Hf₄RuRh₃ (100) in I4/mmm, 4.5 Å thick film by r²SCAN → D(E) averaged from about 0.2 eV below to about 0.2 eV above EF 0.644 states/eV per atom
GaB₂As₂Sb in Imm2 by PBEsol → D(E) averaged from about 0.2 eV below to about 0.2 eV above EF 0.189 states/eV per atom
ScAl2 in P63/mmc, (10-10) surface, 4.6 Å film by r2SCAN+rVV10 → D(E) averaged from about 0.2 eV below to about 0.2 eV above EF 0.513 states/eV per atom
MgRhNiIn (110) in F4̄3m, 4.4 Å thick film by PBEsol → D(E) averaged from about 0.2 eV below to about 0.2 eV above EF 0.620 states/eV per atom
FeCo₂Ni (110) in P4mm, 3.5 Å thick film by PBEsol+SOC → D(E) averaged from about 0.2 eV below to about 0.2 eV above EF 1.409 states/eV per atom, largest on-site spin moment 2.868 Bohr magnetons, maximum on-site orbital magnetic moment (absolute value) 0.098 Bohr magnetons
SrAu₂ZnSn (100) in I4̄m2, 6.6 Å thick film by r2SCAN+SOC (remark: doubtful) → D(E) averaged from about 0.2 eV below to about 0.2 eV above EF 0.499 states/eV per atom
CaNi₄Ge₆ (001) in I4̄2m, 13.1 Å thick film by r²SCAN → D(E) averaged from about 0.2 eV below to about 0.2 eV above EF 0.399 states/eV per atom
NpAsTe in P4/nmm by LDA → D(E) averaged from about 0.2 eV below to about 0.2 eV above EF 2.971 states/eV per atom, spin polarization near EF 93.07 %, largest on-site spin moment 3.379 Bohr magnetons